DFT results

AlSiS (R-3m, #166), V_S center
functional: the study of a defect in HSE06 (with r2SCAN+rVV10's lattice and size correction)
acceptor transition level of the defect above the valence band maximum (HSE06): 0.90 eV
HSE06 energy separation between the deepest defect level and the nearest band edge: 0.67 eV

YIr2Si (P6_3/mmc, #194)
functional: r2SCAN+rVV10
average volume per atom: 16.6 Å³ per atom

Zr3Ru4In (R-3m), (01-15) surface
functional: r2SCAN meta-GGA
work function φ: 3.73 eV

ordered Hf0.875Ti0.125O2 (P1, #1)
functional: HSE06 hybrid DFT
theoretical energy band gap: 4.75 eV

full-Heusler Co2MnSb, pair: Co Mn
functional: PET-OMATPES scaled to r2SCAN, in a cluster expansion on structures that the potential relaxed and DFT didn't
remark: or higher
order–disorder temperature TOD from a cluster expansion fitted to ML-potential energies and scaled to DFT: 4000 K
complete disordering temperature (MLIP-based cluster expansion, scaled to DFT): 4000 K

LuGe2 (Cmcm, #63)
functional: r2SCAN meta-GGA
average volume per atom: 20.0 Å³ per atom

BaCu6P2 (P4/mmm, #123)
functional: r2SCAN meta-GGA
shear modulus: 33 GPa
modulus of elasticity: 87 GPa

Ca9Pb3O2 (P-3m1, #164)
functional: r2SCAN meta-GGA
density: 4.75 g/cm³
decomposition energy ΔEd (compound minus competing phases): 19 meV atom⁻¹
cohesive energy per atom: 3.74 eV/atom

ThSnSe (P4/nmm)
functional: r2SCAN+rVV10
shear modulus: 53 GPa
modulus of elasticity: 134 GPa

Be2C (Fm-3m, #225), (111) surface plane
functional: r2SCAN+rVV10
electron affinity χ from a semilocal functional: 1.95 eV
semilocal ionization energy: 3.45 eV

AgZn15Sn16Sb32 (P-4)
functional: GGA-PBEsol
average volume per atom: 31.1 Å³ per atom

ScAu2In (Fm-3m, #225)
functional: r2SCAN meta-GGA
theoretical energy band gap: 0.00 eV